DFT results

| Formula | Space group | Case | Theory | Remark | Formation energy [eV per atom] | experimental value |
|---|---|---|---|---|---|---|
| Si5C3 | Cm | - | PBE+D3(BJ) | doubtful: it includes the strain energy of another functional's geometry | 0.3 | - |
| Al2AgNiRu | I4mm | - | PET-OMat-S (machine-learned potential) | - | -0.4 | - |
| NbSe2Br2 | C2/m | - | PET-OMAD-S+D3(BJ) (machine-learned potential) | - | -0.9 | - |
| CuAgLa | P-6m2 | - | PBE | - | -0.2 | - |
| hexagonal molybdenum phosphide | - | - | PBE | doubtful: it includes the strain energy of another functional's geometry | -0.7 | - |
| ordered In0.25Ga0.75S | Pm | - | WC | doubtful: it includes the strain energy of another functional's geometry | -0.6 | - |
| Sn2Pt2Se7S | - | sheet | rev-vdW-DF2 | - | -0.3 | - |
| Hf3GeSi2N8 | Pm | - | PBEsol | doubtful | -1.1 | - |
| titanium monosilicide (TiSi) | Cmmm | - | r2SCAN+rVV10 | - | -0.6 | TiSi (Pnma): formation enthalpy -39.2 kcal/mol (298 K) |
| GaAlIn2O6 | R3 | - | PBEsol | - | -2.0 | - |
| Sn3S4Se2 | P-3m1 | - | PBE+D3(BJ) | - | -0.5 | - |
| Ni3Sn-type Mg0.75Cd0.25 | - | - | WC | doubtful: it includes the strain energy of another functional's geometry | -0.1 | formation enthalpy -22.6 kJ/mol for CdMg3, or -0.0586 eV/atom (298 K) |
| silver chromium diselenide (AgCrSe2) | R3m | - | PET-OMat-S (machine-learned potential) | - | -0.4 | - |
| AuCa3 | Pnma | - | PBE | - | -0.5 | - |
| normal spinel Mg2SnO4 | Fd-3m | - | PBEsol+D3(BJ) | doubtful: it includes the strain energy of another functional's geometry | -2.4 | - |
| CsCl-type cobalt aluminide | - | - | LDA | doubtful: it includes the strain energy of another functional's geometry | -0.7 | formation enthalpy -108 kJ/mol |